Simulation summary

We ran DFT-PBEsol on a single Rh adatom at an A-type step on Rh(111) with Sb in every other edge site (remark: the same calculation in r2SCAN+rVV10 missed its lab check on metal adatoms; the adatom is metastable, as it's lower once it enters or rearranges the surface; the added element's arrangement is assumed) and found that its adsorption energy at the step foot, relative to the free atom (negative = bound) is -6.039 eV.

When a Ga atom (neighbours O at 1.85, 1.86, 1.88 and 2.28 Å; H at 1.66 Å; nearest metal Ga at 2.87 Å; 1.66 Å from the defect) at an O vacancy holding two H (charge 0; as two H on metals; the missing O was bonded to 1 In, 2 Ga and 1 Zn; nearest metals Zn at 1.9 Å, Ga at 2.0 Å, In at 2.2 Å, Ga at 3.0 Å and Ga at 3.2 Å) in amorphous oxide with a metal composition of In:Ga:Zn = 1:2:1 is calculated with LAK on r²SCAN geometries (remark: such values missed their lab check; a learned potential made the glass; includes a lasting rearrangement of the glass), the ⁷¹Ga quadrupolar coupling constant C_Q is 8.9 MHz and the electric-field-gradient (EFG) asymmetry η is 0.55.